First-principles data

Crystal  Symmetry  Method  Result
PbLa2Se4  I-42d, No. 122  r2SCAN+rVV10  lowest optic-mode frequency ω_opt,min 31 cm-1; maximum zone-center phonon frequency with LO-TO splitting 203 cm-1
NaAlSiTe4  I222  r2SCAN+rVV10  lowest optic-mode frequency ω_opt,min 29 cm-1; maximum zone-center phonon frequency with LO-TO splitting 382 cm-1; Na vibrational wavenumber (in phase with its own images) 91 cm-1
Sr(ClO2)2  Ccce  r2SCAN+rVV10  lowest optic-mode frequency ω_opt,min 94 cm-1; maximum zone-center phonon frequency with LO-TO splitting 889 cm-1; total bandwidth of hyperbolic dispersion 164 cm-1; lowest polar transverse optical phonon frequency ωTO 126 cm-1
AcOCl  P4/nmm, No. 129  r2SCAN+rVV10  lowest optic-mode frequency ω_opt,min 97 cm-1; maximum zone-center phonon frequency with LO-TO splitting 518 cm-1; total bandwidth of hyperbolic dispersion 294 cm-1; lowest polar transverse optical phonon frequency ωTO 118 cm-1
TlI3  R-3m, No. 166  r2SCAN+rVV10  lowest optic-mode frequency ω_opt,min -14 cm-1; maximum zone-center phonon frequency with LO-TO splitting 167 cm-1
Sr3Ru(CN)4  P-1, No. 2  r2SCAN+rVV10  lowest optic-mode frequency ω_opt,min 43 cm-1; maximum zone-center phonon frequency with LO-TO splitting 1909 cm-1; total bandwidth of hyperbolic dispersion 308 cm-1; lowest polar transverse optical phonon frequency ωTO 43 cm-1
CsHgScSe3  Pnma, No. 62  r2SCAN+rVV10  lowest optic-mode frequency ω_opt,min 17 cm-1; maximum zone-center phonon frequency with LO-TO splitting 273 cm-1; total bandwidth of hyperbolic dispersion 156 cm-1; lowest polar transverse optical phonon frequency ωTO 21 cm-1
Be2Os(CN)6  P-3m1, No. 164  r2SCAN+rVV10  lowest optic-mode frequency ω_opt,min 73 cm-1; maximum zone-center phonon frequency with LO-TO splitting 2262 cm-1; total bandwidth of hyperbolic dispersion 168 cm-1; lowest polar transverse optical phonon frequency ωTO 379 cm-1
BaSb2Se4  P21/c, No. 14  r2SCAN+rVV10  lowest optic-mode frequency ω_opt,min 23 cm-1; maximum zone-center phonon frequency with LO-TO splitting 229 cm-1
Ta2O3BrCl3  Cm, No. 8  r2SCAN+D4  lowest optic-mode frequency ω_opt,min 49 cm-1; maximum zone-center phonon frequency with LO-TO splitting 950 cm-1; total bandwidth of hyperbolic dispersion 677 cm-1; lowest polar transverse optical phonon frequency ωTO 49 cm-1
TiTaO4I  Pmm2, No. 25  r2SCAN+rVV10  lowest optic-mode frequency ω_opt,min -212 cm-1; maximum zone-center phonon frequency with LO-TO splitting 875 cm-1
Ta3O7F  P2/c, No. 13  r2SCAN+rVV10  lowest optic-mode frequency ω_opt,min 24 cm-1; maximum zone-center phonon frequency with LO-TO splitting 977 cm-1
ZnThN2  R-3m  r2SCAN+rVV10  lowest optic-mode frequency ω_opt,min 105 cm-1; maximum zone-center phonon frequency with LO-TO splitting 818 cm-1; total bandwidth of hyperbolic dispersion 349 cm-1
KBSe2  C2/c, No. 15  r2SCAN+rVV10  lowest optic-mode frequency ω_opt,min 9 cm-1; maximum zone-center phonon frequency with LO-TO splitting 699 cm-1; K vibrational wavenumber (in phase with its own images) 100 cm-1
V2O5  P4/nmm  r2SCAN+rVV10  lowest optic-mode frequency ω_opt,min -81 cm-1; maximum zone-center phonon frequency with LO-TO splitting 1067 cm-1
defect chalcopyrite HgAl2S4  -  r2SCAN+rVV10  lowest optic-mode frequency ω_opt,min 64 cm-1; maximum zone-center phonon frequency with LO-TO splitting 497 cm-1; total bandwidth of hyperbolic dispersion 82 cm-1